Simulation summary

substitutional In on the Ta site in amorphous Ru<sub>37</sub>Ta<sub>37</sub>N<sub>26</sub>, avg. over sites by PBEsol on r2SCAN geometries (remark: not checked against measurements; a learned potential made the glass; only 2 sites gave a value) => substitution energy (against bulk In and bulk Ta) 2.80 eV
pristine (110) surface of rutile TiO<sub>2</sub>, ordered monolayer of the phosphonic acid C6H6F9O3P (R-PO(OH)2 → RPO3H* + H*, R = 1H,1H,2H,2H-perfluorohexyl, H* on a surface anion), areal density 2.61 nm⁻², 1-molecule supercell by rev-vdW-DF2 (remark: this kind of calculation missed its lab check; sensitive to the slab's thickness; such changes were mostly too negative) => change in work function on coating (the step in the vacuum level, with no band bending) 0.21 eV
SiO2 on 4H-SiC(1-100), Si atom (bonded to 4 C at 1.84 to 1.93 Å; 2.1 Å from the defect's centre; 1.1 Å into the 4H-SiC from the interface) at interstitial H (charge -1; 1.7 Å into the 4H-SiC from the interface) in a stack by HSE06 ΔSCF (remark: atoms' shifts narrowly missed their lab check; one small model of the interface; the frozen core made Si's shifts 12% too large in test molecules) => core-level Si 2p binding-energy shift (relative to the same atom without the defect) -0.56 eV
Ge(100)-(2×1):H with one H per dimer atom, etch step (*Ge)GeBr3 → *GeBr + GeBr2(g) (GeBr2 leaving; once the site has reacted with 2 HBr), simulation cell of 1.28 nm² by r2SCAN+rVV10 (remark: the saddle covers only part of the step; so low a frequency is only rough) => lower bound on the transition state's imaginary frequency 74 cm-1
amorphous In-Ga-Zn-O (In:Ga:Zn = 5:1:6), In atom (bonded to 6 O at 2.12 to 2.32 Å), undefected host, quenched structure no. 7 by r2SCAN with semicore states (remark: such values missed their lab check, which had only other elements; a learned potential made the glass) => quadrupole coupling C_Q of ¹¹⁵In 242 MHz
amorphous indium gallium oxide with an atomic In:Ga ratio of 3:1, In atom (bonded to 6 O at 2.16 to 2.27 Å), undefected host, quenched structure no. 8 by r2SCAN with semicore states (remark: such values missed their lab check, which had only other elements; a learned potential made the glass) => quadrupole coupling C_Q of ¹¹⁵In 122 MHz
tungsten (110) (clean starting surface, added oxygen coverage 1.2 nm⁻²), recoil ejection of W from the surface, out-of-plane outward kick to W, recoil energy 11.45 eV, surface bonds 10 W-W and 1 W-O, 1.16 Å below the highest atom, 0.85 nm² cell, T 0 K, one MD run by r2SCAN molecular dynamics => kinetic energy of the W along the normal (at 159.25 fs) 1.24 eV, kinetic energy of the W along the normal (at 207.25 fs) 0.85 eV, kinetic energy of the W along the normal (at 261.25 fs) 0.69 eV
a single Pb adatom on bare GaN(10-10) by rev-vdW-DF2 (remark: the same calculation in r2SCAN+rVV10 missed its lab check on barriers; assumes that the spin changes freely along the path) => hopping diffusion barrier in the easiest direction 0.340 eV, hopping diffusion barrier in the second easiest direction 1.258 eV
hexagonal titanium boride (TiB<sub>2</sub>) [P6/mmm, #191], one Cl atom captured by the B monovacancy, Cl with 3 B and 6 Ti neighbors by RPBE on rescaled r2SCAN geometries (remark: not checked against measurements) => binding energy of interstitial Cl to the vacancy (positive if they attract, without zero-point energy) 6.04 eV, binding energy of interstitial Cl to the vacancy (positive if they attract, with zero-point energy from r2SCAN) 6.08 eV
ordered Hf<sub>0.5</sub>Zr<sub>0.5</sub>O<sub>2</sub> [Pc, #7], S-on-O substitution (S<sub>O</sub>), on the O sublattice with 2 Hf and 2 Zr neighbours, average bond length 2.19 Å, total magnetization 1 μB for q = +5 and 0 μB for q = +4, in a metastable structure at q = +5 by DFT-HSE06 (remark: it has rearranged away from the named sites; one charge is never the lowest (negative U); an unsure charge correction; a lower structure may be missing; the host also self-traps holes; such energies were too low in their lab check) => vertical photoionization energy (hole release from charge +5) 1.28 eV
clean Pt(111), ordered monolayer of the amine C12H27N (R-NH2 → RNH2*, R = dodecyl), areal density 3.75 nm⁻², 1-molecule supercell by rev-vdW-DF2 (remark: this kind of calculation missed its lab check; such changes were mostly too negative) => change in work function on coating -3.16 eV
product complex of the gas-phase protolysis MnCp2 + CH3C(O)OH → Mn(CH3C(O)O)Cp + CpH, sextet by r2SCAN-D4//ωB97X-D3(BJ) (remark: not checked against measurements; a ground state's spin is unsure) => enthalpy at 298 K relative to the separated reactants -75.7 kJ/mol
amorphous In-Ga-Zn-O (In:Ga:Zn = 4:1:1), O atom (bonded to 2 In and 1 Ga; 2.61 Å from the defect) at an O vacancy holding two H (charge 0; as two H on metals; the missing O was bonded to 4 In; nearest metals In at 2.1 Å, In at 2.2 Å, In at 2.3 Å, In at 2.4 Å and Ga at 3.2 Å) by DFT-r2SCAN (remark: not checked against measurements; a learned potential made the glass; with the core hole its sign may differ) => initial-state O 1s binding-energy shift (relative to its element's mean in the defect-free film) 0.28 eV, initial-state O 1s binding-energy shift (relative to the same atom without the defect) -0.07 eV
hydroxylated (101) surface of α-cristobalite SiO<sub>2</sub>, 4.9 OH nm⁻², all single silanols, reaction O-Fe(C5H5)* + NH3 → O-Fe(NH2)* + CpH (co-reactant's ligand exchange; following O-H* + FeCp2 → O-Fe(C5H5)* + CpH; the grafted Fe is bonded to one O and one OH of the surface), A = 1.63 nm² per surface cell by rev-vdW-DF2//r2SCAN+rVV10 (remark: not checked against measurements) => adsorption energy before reaction (negative if bound) -0.87 eV, reaction energy (from the separated reactants to the separated products) 0.63 eV, reaction energy (from the separated reactants to the separated products, at the best site found) 0.60 eV, reaction energy (from the separated reactants to the adsorbed products, before desorption) -0.39 eV, desorption energy of the gaseous product 1.02 eV
TiSi [Pnma], Ar trapped at a vacancy of Ti, Ar next to 7 Si and 4 Ti, including the vacancy's formation, Ar taken from Ar gas, removed Ti referred to the pure element by r2SCAN+rVV10 on rescaled r2SCAN geometries (remark: not checked against measurements) => solution energy (without zero-point energy) 9.17 eV, solution energy (with zero-point energy from r2SCAN) 9.21 eV
clean Ta(110), ordered monolayer of the sulfonic acid C8H18O3S (R-SO3H → RSO3* + ½ H2, R = octyl) by optB88-vdW on rev-vdW-DF2 geometries (remark: not checked against measurements; a small difference, which magnifies errors) => reaction energy per added molecule (on going from 3.72 to 4.35 per nm², negative if favourable) -3.5 eV, reaction energy per added molecule (on going from 4.35 to 5.21 per nm², negative if favourable) -3.2 eV
bare Ru(0001), band of the bend of CH bonded to two C and Ru (mixed with the C-C stretch of CH bonded to two C and Ru; the 4th highest in wavenumber of 6 such; one mode per cell) at the reacting site before the step C5H5* → C5H4* + H* (earlier: Cp is adsorbed alone), 1.0 nm² cell by rev-vdW-DF2 (remark: such values missed their lab check in r2SCAN+rVV10) => harmonic wavenumber 939 cm-1
tetragonal intermetallic TiAl<sub>3</sub> [I4/mmm, #139], one Ar atom captured by the Ti monovacancy, Ar coordinated by 12 Al by RPBE on rescaled r2SCAN geometries (remark: not checked against measurements; the lowest interstitial has a host atom off its site, which may take a high barrier to reach; in the undisturbed crystal it would dissolve less, bind to vacancies much more strongly and perhaps move faster) => binding energy of interstitial Ar to the vacancy (positive if they attract, without zero-point energy) 3.37 eV, binding energy of interstitial Ar to the vacancy (positive if they attract, with zero-point energy from r2SCAN) 3.37 eV
AlFI<sub>3</sub>* → AlFI<sub>2</sub>* + I* over the clean Al-terminated D023-ZrAl<sub>3</sub>(110) surface by optB88-vdW//rev-vdW-DF2 (remark: the same calculation in rev-vdW-DF2 missed its lab check) => activation barrier from the adsorbed reactant 0.43 eV
Mg monomer at an A step, the kind with square microfacets, on Mg(0001) by r2SCAN+rVV10 (remark: this method missed its lab check on barriers) => hopping barrier along the step's foot 0.248 eV, barrier for descending the step by a hop, from its upper edge 0.157 eV, barrier for descending the step by exchange, from its upper edge 0.003 eV
oxidative attack of aqueous HO<sub>2</sub>⁻ on the Si–Ge bond of the Si(GeH<sub>3</sub>)(OH)<sub>2</sub>–GeH<sub>3</sub> cluster model of SiGe, 1 explicit waters beyond the reactants, c(etchant) = 1 mol/L, multistep oxidation by ωB97M-V/SMD//B3LYP-D4 (remark: this method missed its lab check; with so few waters the separated reactants lie too high, so the etchant seems too reactive) => electronic energy of the reactant complex relative to the separated reactants -74.0 kJ/mol, electronic energy of the first transition state relative to the separated reactants (Si-O forms) -48.2 kJ/mol, electronic energy of the intermediate relative to the separated reactants (adduct) -80.9 kJ/mol, electronic energy of the second transition state relative to the separated reactants (Ge-O forms, Si-Ge breaks, O-O breaks and H transfer) -58.0 kJ/mol, electronic energy of the product complex relative to the separated reactants -542.9 kJ/mol
acetylacetonate release SiI<sub>3</sub>OC(CH<sub>3</sub>)(CHC(CH<sub>3</sub>)(O))* → acac* + SiI<sub>3</sub>* on mixed Co/Si-terminated CoSi<sub>2</sub>(110), acac: acetylacetonate by optB88-vdW//rev-vdW-DF2 (remark: not checked against measurements; a lower, chelated state may have been missed) => reaction energy (each species adsorbed separately) -1.07 eV
InGaZnO<sub>4</sub> (amorphous, quench rate = 3 K/ps), O atom (bonded to 4 In; 3.82 Å from the defect) at an O vacancy holding two H (charge +2; as one H on metal and a hydroxyl; the missing O was bonded to 2 In and 2 Zn; nearest metals In at 2.1 Å, In at 2.1 Å, Zn at 2.2 Å, Zn at 2.5 Å and Ga at 3.4 Å) by DFT-r2SCAN (remark: such values missed their lab check; a learned potential made the glass; the sign means little, as η is near 1) => quadrupole coupling C_Q of ¹⁷O -1.18 MHz, field-gradient asymmetry η 0.93
(Ba, Hf) co-substituted perovskite SrTiO<sub>3</sub> (1 Ba on Sr sites and 1 Hf on Ti sites per 8 formula units), one quasi-random cell, stress-free, space group R3, pseudocubic axes a ≤ b ≤ c, single domain at 0 K and fixed strain by r2SCAN+rVV10 with PBEsol's Born charges and ε∞ (remark: this method missed its lab check; the cell is polar, so this may be a frozen ferroelectric's response; omits the quantum motion that keeps real SrTiO3 non-polar) => mean static permittivity 99.0, static permittivity along a 99.0, static permittivity along b 99.0, static permittivity along c 99.0
AlH<sub>2</sub>(CH<sub>2</sub>CHCH<sub>2</sub>) on Al-terminated NiAl(100) by optB88-vdW//rev-vdW-DF2 (remark: the same calculation in rev-vdW-DF2 missed its lab check on binding energies; some starts fell apart, so it may be short-lived) => harmonic free energy of adsorption at 10 Pa (200 °C) -1.84 eV, harmonic free energy of adsorption at 10 Pa (300 °C) -1.53 eV, harmonic free energy of adsorption at 10 Pa (400 °C) -1.23 eV
Ni(cyclo[CCHCHCHCH])(CH<sub>2</sub>CHCH<sub>2</sub>)* → Ni(CH<sub>2</sub>CHCH<sub>2</sub>)* + cyclo[CCHCHCHCH]* on Al-terminated Ni<sub>2</sub>Al<sub>3</sub>(10-11) by harmonic transition-state theory on rev-vdW-DF2 (remark: this method missed its lab check on barriers; an adsorbate's ring lies on the surface, and has nearly left its metal) => log10 of the forward rate constant in s⁻¹ (200 °C) 8.8, log10 of the forward rate constant in s⁻¹ (300 °C) 9.5, log10 of the forward rate constant in s⁻¹ (400 °C) 10.1
amorphous indium zinc oxide with an atomic In:Zn ratio of 2:1, In atom (bonded to 5 O; 3.91 Å from the defect) at interstitial H (charge -1; as H on metal; nearest metals Zn at 1.7 Å, In at 1.9 Å, Zn at 2.8 Å, Zn at 3.0 Å and Zn at 3.4 Å) by DFT-r2SCAN (remark: such values missed their lab check, which had only other elements; a learned potential made the glass; usually not the lowest form at this charge; includes a lasting rearrangement of the glass) => quadrupole coupling C_Q of ¹¹⁵In 246 MHz, field-gradient asymmetry η 0.44
perovskite BaTiO<sub>3</sub> with 1 Ba replaced by Zn in a supercell of 8 formula units, sp. gr. P4mm, zero applied stress, pseudo-cubic basis with c ≥ b ≥ a by DFT (LDA) (remark: not checked against measurements; the cell is polar, so this may be a frozen ferroelectric's response; includes local shifts around the defects) => ionic polarization from formal charges 33.6 μC/cm²
an O vacancy with added N near the interface of orthorhombic HfO2(100) on amorphous SiO2, 0.3 Å into the orthorhombic HfO2 from interface 1 by DFT-HSE06 (remark: one site in one model; includes a wider rearrangement of the stack; not checked against measurements) => binding energy (positive if bound) relative to a free N atom (charge +2 before and after) 1.78 eV, binding energy (positive if bound) relative to a free N atom (charge +1 before and after) 4.25 eV
perovskite SrTiO<sub>3</sub> with 1 In and 1 Nb both substituting for Ti per 8 formula units, most stable configuration found, fully relaxed cell, P1 symmetry by DD-PBE0 on r2SCAN+rVV10 geometries (remark: not checked against measurements) => calculated band gap 3.52 eV
fluorinated (-111)-oriented slab of monoclinic ZrO<sub>2</sub> with 18.0 × 10¹⁴ fluorine atoms per cm², ligand transfer F* + Sn(acac)2 → acac* + SnF(acac), which hands acac to a top Zr atom (originally bonded to 5 F and 3 O), surface area of 1.33 nm² per cell by HSE06-D3(BJ)//r2SCAN+rVV10 (remark: not checked against measurements; the starting site has a lower form; the surface is metastable, as it has a lower form) => energy of the most strongly bound state found (relative to the separated reactants) -2.79 eV, reaction energy (from the most strongly bound state found to the separated products) 2.01 eV
amorphous In-Ga-Zn-O (In:Ga:Zn = 1:2:1), Ga atom (with a share of the trapped electrons; neighbours O at 1.89, 1.97 and 2.02 Å; H at 2.05 Å; nearest metal Ga at 2.40 Å; 1.69 Å from the defect) at an O vacancy holding one H (charge -1; as H on metal; the missing O was bonded to 1 In and 2 Ga; nearest metals Ga at 1.7 Å, Ga at 2.1 Å, Ga at 2.5 Å, In at 3.2 Å and In at 3.4 Å) by DFT-r2SCAN (remark: a learned potential made the glass; metals trap two of the electrons, and in HSE06 such forms are almost never as stable as charge +1; includes a lasting rearrangement of the glass) => gain of s electrons in the atom's sphere (relative to the same atom without the defect) 0.15